Within DFT (r2SCAN), PtAu2ZrO5 (platinum gold zirconium oxide) (Pnma, #62) is found to have an enthalpy of formation of -1.42 eV atom⁻¹.
Within hybrid DFT (HSE06), CsNaSrSi4 (cesium sodium strontium silicide) (P2_13, #198) is found to have a theoretical electronic band gap of 2.19 eV.
BiTiO3 (bismuth titanium oxide) (P-1, #2) was studied in r²SCAN+U+rVV10, where its enthalpy of formation equals -2.40 eV atom⁻¹.
Bi2TaO5 (bismuth tantalum oxide) (Immm, #71) was studied in r²SCAN+rVV10, where its volume equals 16.5 Å^3/atom.